Rh3 Sb1 Zn2 (P-3m1, No. 164) | LDA | volume: 14.0 Å³/atom
Cd2 S2 Te1 Zn1 (P3m1, No. 156) | PET-OMAD-S (machine-learned potential) | volume: 25.7 Å³/atom
Zn5S2Se2Te (R3m), +3% biaxial strain in the (10-10) plane | Stillinger-Weber (force field) | volume: 23.8 Å³/atom
Li2 Se2 Sn1 Te2 Zn1 (C2, No. 5) | HSE | volume: 27.7 Å³/atom
Ti2Au2NiCuZn2 (P-4m2) | PET-OMat-S (machine-learned potential) | volume: 14.9 Å³/atom
Al1 Ru6 Si1 (P4/mmm, No. 123) | PET-OMat-S (machine-learned potential) | volume: 13.8 Å³/atom
Se5 Sn1 Zn4 (I4/mmm, No. 139) | r2SCAN+SOC | volume: 20.5 Å³/atom
Hf2 N4 V1 Zr1 (Pmm2, No. 25) | r²SCAN | volume: 11.0 Å³/atom